First-principles data

According to RPBE//rev-vdW-DF2, the reaction SiF2I2* → SiFI2* + F* on Si-terminated CoSi2(111) (remark: the path may rise further; only an estimate, as no saddle converged) has a transition-state energy relative to the gas-phase reactant of 1.51 eV.

According to RPBE//rev-vdW-DF2, the reaction Ru(MeCp)2* → Ru(cyclo[C(CH2)CHCHCHCH])(MeCp)* + H* on Ru(0001) has a transition-state energy relative to the gas-phase reactant of 1.19 eV.

At the rev-vdW-DF2 level, the reaction H2* → 2 H* on Si-terminated tetragonal MoSi2(112) precovered with 16.9 F per nm² (simulation cell of 1.24 nm² in the surface plane) (remark: this method missed its lab check on clean surfaces' barriers; the barrier may be too high, as the path starts above the reactants' lowest state; the surface itself rearranges; the layer rearranges into a higher form than its reference, and a lower one may exist; may include a further rebuilding of the surface; the saddle is mainly another motion than the bond's breaking) shows a transition-state energy relative to the gas-phase reactant of 1.20 eV.

According to RPBE//rev-vdW-DF2, the surface reaction SiHF3_ads → SiF3_ads + H_ads on single-crystal Rh(211) (remark: the path may rise further; it probably has a faster way to split; only an estimate, as no saddle converged; the top lies below the separated reactants or products) has a transition-state energy relative to the gas-phase reactant of 0.10 eV.

According to rev-vdW-DF2, bond scission in Al(C2H5)3* to give Al(C2H5)2* and C2H5* on Al-terminated θ-CuAl2(001) with a pre-existing acac adlayer of 2.2 ligands per nm² (1.83 nm² cell, acac: acetylacetonate) (remark: this method missed its lab check on clean surfaces' barriers; the layer has a lower arrangement that the search missed; the surface itself rearranges; the layer rearranges into a higher form than its reference, and a lower one may exist; only an estimate, as no saddle converged) has a transition-state energy relative to the gas-phase reactant of -0.31 eV.

At the RPBE//rev-vdW-DF2 level, the reaction Al(C2H5)2(acac)* → Al(C2H5)(acac)* + C2H5* on Al/Sc-terminated Al3Sc(111) (acac: acetylacetonate) shows a transition-state energy relative to the gas-phase reactant of 1.96 eV.

At the optB88-vdW//rev-vdW-DF2 level, Cu(111): Si2H6* → 2 SiH3* (remark: the same calculation in rev-vdW-DF2 missed its lab check; it probably has a faster way to split) shows a transition-state energy relative to the gas-phase reactant of -0.77 eV.

At the RPBE//rev-vdW-DF2 level, SiClI3* dissociation to SiI3* + Cl* on Si-terminated PtSi(011) (cell axes ordered b < a < c) (remark: the path may rise further; it probably has a faster way to split; only an estimate, as no saddle converged) shows a transition-state energy relative to the gas-phase reactant of 0.42 eV.